Q: What does HSE06 give for Ta3FePd (Cmme) (remark: doubtful: it includes the strain energy of another functional's geometry)?
A: The E_form is -0.16 eV/atom.

Task: estimate the r2SCAN result for Ru2Pt7 (P-31m).
Answer: E_form 0.02 eV/atom

Q: What does MS2 give for Sc3CoIn (P63/mmc) (remark: doubtful: it includes the strain energy of another functional's geometry)?
A: The E_form is -0.31 eV/atom.

Task: estimate the r2SCAN result for TiSiO4 (titanium orthosilicate) (P21).
Answer: E_form -3.12 eV/atom

Task: estimate the HSE06+D3(BJ) result for AgH4C2N3O2 (P21/c) (remark: doubtful: it includes the strain energy of another functional's geometry).
Answer: E_form -0.41 eV/atom

Task: estimate the PBEsol result for NaPb2Fe2N3 (C2/c).
Answer: E_form 0.13 eV/atom

Q: What does PBEsol give for Y3Pd2Cd4 (C2/m)?
A: The E_form is -0.53 eV/atom.

Task: estimate the PBEsol result for Pb4GeSe5 (I4).
Answer: E_form -0.46 eV/atom

Q: What does r2SCAN give for La2YBiO4Te2 (Amm2)?
A: The E_form is -2.72 eV/atom.

Q: What does mBEEF give for ordered HfCuGe0.5Si0.5As (P-4m2)?
A: The E_form is -0.55 eV/atom.

Task: estimate the OFR2 result for CoNi5Si3 (Amm2) (remark: doubtful: it includes the strain energy of another functional's geometry).
Answer: E_form -0.50 eV/atom

Q: What does r2SCAN+rVV10 give for Ni6Al5Si (Cmmm)?
A: The E_form is -0.64 eV/atom.

Q: What does PET-OMat-S (machine-learned potential) give for Cu3AsTe4 (Pm)?
A: The E_form is -0.01 eV/atom.

Q: What does r2SCAN give for MgPd5AlGa (I4mm)?
A: The E_form is -0.72 eV/atom.

Task: estimate the PBEsol result for ordered Ta2.5Nb2.5Mn (Pmm2) (Pmm2 order with 52% unlike pairs).
Answer: E_form -0.01 eV/atom

Q: What does PBEsol give for PbAl2SnO6 (Amm2)?
A: The E_form is -2.15 eV/atom.